First-principles data

formula  case  theory  remark  result
low quartz (SiO2)  V_O-Hf_Si, charge +1, spin 1/2, about C1 symmetry, nucleus: O with 1 Si at 1.63 Å and 1 Hf at 1.88 Å, 4.57 Å from the atom with the most spin  r²SCAN on HSE06 geometries  this charge is never the stable one; in a test radical the isotropic part was over 25% off the all-electron value  isotropic ¹⁷O hyperfine coupling a -4.39 MHz; axial ¹⁷O hyperfine coupling b (A∥ = a + 2b) -2.82 MHz
monoclinic HfO2  N_O-C_O, charge 0, spin 1/2, on the O site with 4 Hf at a mean 2.20 Å and the O site with 3 Hf at a mean 2.08 Å, about C1 symmetry, nucleus: O with 3 Hf at 2.02 to 2.14 Å, 3.1 Å from the atom with the most spin  DD-PBE0 on HSE06 geometries  this charge is never the stable one  isotropic ¹⁷O hyperfine coupling a -4.04 MHz; axial ¹⁷O hyperfine coupling b (A∥ = a + 2b) -1.79 MHz; quadrupole coupling eQVzz/h of ¹⁷O -0.82 MHz; net spin on the atom (in its Voronoi cell) 0.016 electrons
θ-Al2O3  H_i defect, charge 0, spin 1/2, about Cs symmetry, nucleus: O with 4 Al at 1.82 to 2.00 Å, 2.25 Å from the atom with the most spin, mean of 2 alike  r²SCAN on HSE06 geometries  this charge is never the stable one; in a test radical the isotropic part was over 25% off the all-electron value  isotropic ¹⁷O hyperfine coupling a -24.1 MHz; axial ¹⁷O hyperfine coupling b (A∥ = a + 2b) -5.15 MHz